Simulation summary

rock-salt BaSe (Fm-3m) | PBE0 (remark: of the electrons alone, at long wavelengths) | RI 2.15 | optical birefringence 0.000; vs experiment: refractive index 2.268 (B1, at 589 nm)
zinc tantalate (P4₂/mnm) | B3LYP (remark: of the electrons alone, at long wavelengths) | RI 2.18 | optical birefringence 0.0811
sapphire (alumina), geometry optimized with r2SCAN | r²SCAN with independent particles and r²SCAN's gap, at long wavelengths | RI 1.74 | optical birefringence 0.0109; vs experiment: refractive index 1.76 (corundum, average value), size of the birefringence 0.008 (sapphire, single crystal, at 1053 nm)
galena (lead sulfide) (Fm-3m) | HSE06+D3 (remark: of the electrons alone, at long wavelengths) | RI 3.78 | optical birefringence 0.000; vs experiment: refractive index 4.1 (bulk)